Simulation summary

| Compound | Symmetry | Functional | Result |
|---|---|---|---|
| Cu1 Pt1 Rh6 | C2/m, #12 | r2SCAN | 400–700 nm absorption cross section per volume of a sphere in water in the small-particle limit 7.1 μm²/μm³; 700–1350 nm absorption cross section per volume of a sphere in water in the small-particle limit 1.4 μm²/μm³ |
| Ga3 N1 O3 | P$\bar{6}$, #174 | r2SCAN | shear modulus G 45.8 GPa; Young modulus 125 GPa; ν 0.36; volumetric mass density 4.98 g/cm^3; modulus of hydrostatic compression 149 GPa; universal anisotropic index 0.65 |
| Ce2 Cl2 F1 N1 | Ibam, #72 | r²SCAN+U | Bader volume averaged over Ce sites 19.2 Å3; Bader volume averaged over N sites 13.8 Å3; Bader volume averaged over Cl sites 27.2 Å3; Bader volume averaged over F sites 12.4 Å3 |
| Ga1 Mo1 Pt6 | P4/mmm, #123 | r2SCAN | magnetization M 0.1 μ_B/atom |
| ordered Rb$_{0.5}$Na$_{3.5}$CoO$_{3}$ | C2/m, #12 | r²SCAN+U | magnitude of the Co quadrupole coupling constant 46.2 MHz; highest Co NQR frequency 9.87 MHz |
| Ni1 Pt3 Zn4 | I4/mmm, #139 | r2SCAN | stiffness coefficient c$_{11}$ 266 GPa; stiffness coefficient c$_{12}$ 146 GPa; stiffness coefficient c$_{13}$ 164 GPa; stiffness coefficient c$_{33}$ 222 GPa; stiffness coefficient c$_{44}$ 89.1 GPa; stiffness coefficient c$_{66}$ 99.9 GPa |
| Ga2 Se6 Zn3 | R3, #146 | r2SCAN | E_above_hull 23 meV/atom; cohesive energy E$_{c}$ 3.07 eV atom⁻¹; volumetric mass density 5.10 g/cm^3 |
| La2 Ru1 | Pnma, #62 | r2SCAN | L* value 77; a* coordinate in CIELAB color space -1; color parameter b* -4; colour coordinate C* (CIELAB) 4 |
| Cl5 Nb1 | P2$_{1}$/c, #14 | r²SCAN+rVV10 | effective mass of electrons 25.00 mₑ |
| Na3 S3 Se1 Ta1 | R3m, #160 | r²SCAN+rVV10 | Bader volume averaged over Na sites 11.0 Å3; Bader volume averaged over Ta sites 15.2 Å3; Bader volume averaged over Se sites 48.3 Å3; Bader volume averaged over S sites 41.7 Å3 |
| Pt1 Ti1 V1 Zn1 | F$\bar{4}$3m, #216 | r2SCAN | reflectivity for light of wavelength 450 nm 57 %; reflectivity for light of wavelength 550 nm 60 %; reflectivity for light of wavelength 633 nm 61 %; reflectivity for light of wavelength 650 nm 60 % |
| C3 Ga3 Hf4 V2 | C2/c, #15 | r2SCAN | volume per atom 14 Å³ per atom |
| Mn1 O3 Rb2 | Cmcm, #63 | r²SCAN+U shifted to the HSE06 gap | static refractive index n(0) 1.89; high-frequency dielectric constant ε$_{∞}$ 3.56; real part of the complex refractive index at 589 nm 1.95; long-wavelength birefringence 0.125; Δn at 589 nm 0.159; constringence 19 |
| Ag1 S4 Ta1 Tl2 | P2$_{1}$/c, #14 | r²SCAN+rVV10 | band gap pressure coefficient -69.4 meV/GPa; calculated bandgap volume deformation potential α$_{V}$ 2.12 eV; calculated derivative of the smallest direct gap with respect to ln V 1.98 eV; modulus of hydrostatic compression 30.6 GPa |
| Co2 Ga1 Mo1 | P4/mmm, #123 | r2SCAN | D(E$_{F}$) 0.33 per eV per atom |
| Br6 Pd1 Pt1 | P$\bar{3}$1m, #162 | r²SCAN+rVV10 shifted to the HSE06 gap | calculated absorption edge offset above E$_{g}$ 0.02 eV; photon energy at which the direct absorption coefficient reaches 10 μm⁻¹ 1.91 eV; ideal solar cell efficiency for a 0.5 μm thick absorber with direct absorption only 25.3 % |